When a C atom (in C10H14CuO4; bonded to H, 2 C and Cu) of the adsorbed product of the step Cu(acac)2 → Cu(acac)* + acac* on bare Cu(111) (coverage 1.14 per nm²) is calculated with PBEsol ΔSCF on r2SCAN+rVV10 geometries (remark: not checked against measurements; the product may have lower forms), the C 1s BE shift from C with 4 bonded H neighbors in CH4 vapor (WF of the adsorbate-free surface added) is -1.76 eV.
We ran RPBE ΔSCF on r2SCAN+rVV10 geometries on a C atom (bonded to O and Mo; one of 3 alike) of intact adsorbed Mo(CO)6 on pristine palladium (111) substrate (coverage 0.95 per nm²) (remark: not checked against measurements; at best metastable, as a reacted form is lower) and found that its C 1s core-level shift (work function of the adsorbate-free surface added) with respect to C bound to O and Mo in gaseous molybdenum hexacarbonyl is -2.37 eV.
When a C atom (bonded to 3 H and Al; one of 3 alike) of intact adsorbed AlMe3 on (0001)-oriented β-Si3N4 with 6.0 F per nm² and 6.0 NH per nm² (coverage 0.67 per nm²) is calculated with r2SCAN ΔSCF on r2SCAN+rVV10 geometries (remark: not checked against measurements; at best metastable, as a reacted form is lower), the C 1s CLS (reference: C bonded to 3 H and Al in TMAl gas) is -1.31 eV, the C 1s BE shift (initial-state only, vs. C bound to 3 H and Al in Me3Al gas) is -0.44 eV and the final-state (screening) contribution to the C 1s core-level shift relative to C bonded to 3 H and Al in gaseous AlMe3 is -0.87 eV.
We ran HSE06 ΔSCF on r2SCAN+rVV10 geometries on a C atom (bonded to O and Co; one of 2 alike) of intact adsorbed CoCp(CO)2 on GaAs(110) (clean surface) (coverage 0.74 per nm²) (remark: not checked against measurements; less sure, as electrons probably drifted into a level that the hole pulls down) and found that its core-level C 1s binding-energy shift (relative to C bonded to O and Co in gaseous CoCp(CO)2) is -0.30 eV.
When a C atom (in CH3O3Zn; bonded to 3 H and O) of the adsorbed product of the step O-ZnMe* + O3 → O-Zn(OOOMe)* (earlier: ZnMe2 binds at O-H and loses Me as CH4) on α-cristobalite SiO2 (101) with silanol number α_OH = 4.9 nm⁻² (single silanols) (coverage 0.61 per nm²) is calculated with HSE06 ΔSCF on r2SCAN+rVV10 geometries (remark: not checked against measurements; the product may have lower forms), the core-level C 1s binding-energy shift (relative to C bonded to 3 H and Zn in gaseous ZnMe2) is 3.00 eV.
We ran RPBE ΔSCF on r2SCAN+rVV10 geometries on a C atom (bonded to 3 H and C; C-C 1.49 Å; one of 4 alike) of intact adsorbed Ir(acac)3 on pristine iridium (111) substrate (coverage 0.63 per nm²) (remark: not checked against measurements) and found that its core-level C 1s binding-energy shift (relative to C bonded to 3 H and C in gaseous Ir(acac)3, after adding the adsorbate-free surface's work function) is -0.09 eV.
We ran r2SCAN ΔSCF on r2SCAN+rVV10 geometries on a C atom (bonded to 3 F, and to Ti of the surface) of intact adsorbed CF3 on TiN(100) (clean surface) (coverage 0.86 per nm²) (remark: not checked against measurements) and found that its C 1s BE shift from C with 4 bonded H neighbors in CH4 vapor (WF of the adsorbate-free surface added) is 1.49 eV, its C 1s binding-energy shift excluding final-state relaxation, with the pre-adsorption surface work function added (reference: C bonded to 4 H in gas-phase CH4) is 4.75 eV and its final-state (FS) term of the C 1s CLS (ref. C bound to 4 H in CH4 gas, adsorbate-free surface WF added) is -3.26 eV.
We ran PBEsol ΔSCF on r2SCAN+rVV10 geometries on a C atom (bonded to 3 H and C) of intact adsorbed EtI on pristine cobalt (0001) substrate (coverage 1.19 per nm²) (remark: not checked against measurements; at best metastable, as a reacted form is lower; the hole is probably overscreened in this small cell) and found that its core-level C 1s binding-energy shift (relative to C bonded to 3 H and C in gaseous EtI, after adding the adsorbate-free surface's work function) is -1.07 eV.
When a C atom (in C2H5O; bonded to 2 H, O and C) of reacted Si(OEt)4 (split into C6H15O3Si (on Hf and O) and C2H5O (on Hf)) on clean monoclinic HfO2(001) slab (coverage 0.95 per nm²) is calculated with r2SCAN ΔSCF on r2SCAN+rVV10 geometries (remark: not checked against measurements; the surface is metastable, as it has a lower form; other products may be lower), the core-level C 1s binding-energy shift relative to C bonded to 2 H, O and C in gaseous Si(OEt)4 is -0.20 eV, the initial-state part of the C 1s shift (relative to C bonded to 2 H, O and C in gaseous Si(OEt)4) is 1.09 eV and the final-state (screening) part of the C 1s shift (relative to C bonded to 2 H, O and C in gaseous Si(OEt)4) is -1.29 eV.
When a C atom (in C2H6In; bonded to 3 H and In; one of 2 alike) of the adsorbed product of the step Ge-H* + InMe3 → Ge-InMe2* + CH4 on H/Ge(100)-(2×1) (1 ML, one H per dimer atom) (coverage 0.78 per nm²) is calculated with r2SCAN ΔSCF on r2SCAN+rVV10 geometries (remark: not checked against measurements; the product may have lower forms), the ΔE_B(C 1s) relative to gas-phase TMIn (C bound to 3 H and In) is -1.11 eV, the initial-state effect on the C 1s CLBE shift, referenced to C bonded to 3 H and In in InMe3 vapor is 0.62 eV and the final-state (screening) part of the C 1s shift relative to C bonded to 3 H and In in gaseous InMe3 is -1.73 eV.
We ran HSE06 ΔSCF on r2SCAN+rVV10 geometries on a C atom (in a molecule with no bond to the surface; bonded to 3 H and N; one of 10 alike) of intact adsorbed Ta(NMe2)5 on hydroxylated α-Al2O3(0001), with 15.3 bridging OH per nm² (coverage 0.73 per nm²) (remark: not checked against measurements) and found that its ΔBE(C 1s) referenced to C with 3 H neighbors and one N neighbor in gaseous Ta(NMe2)5 is -0.80 eV.
When a C atom (bonded to 3 H and S) of gaseous methanethiol (MeSH) (isolated molecule) is calculated with all-electron r2SCAN ΔSCF on r2SCAN+rVV10 geometries, the ΔBE(C 1s) vs. gas-phase CH4 (reference C bonded to 4 H) is 0.75 eV.